DFT results

HfCuGaAl [Pmmm] by HSE06 → density of states within about 0.2 eV of the Fermi level 0.244 states/eV per atom, mean Fermi velocity 8.389 10⁵ m/s, shear modulus (Hill average) 75.74 GPa, Young's modulus (Hill average) 187.5 GPa, Poisson's ratio (Hill average) 0.238, longitudinal speed of sound in a polycrystal 5.007 km/s
HfTiSi$_{2}$O$_{8}$ [C222], -0.75% uniaxial strain along [010] by r2SCAN+D3(BJ)-ATM → energy relative to the unstrained cell 0.419 meV/atom, uniaxial stress, positive in tension -1.689 GPa